Calculated properties

LDA gives AlCs₂ScTe₄ in No. 5 a mean atomic volume of 39.1 Å^3/atom.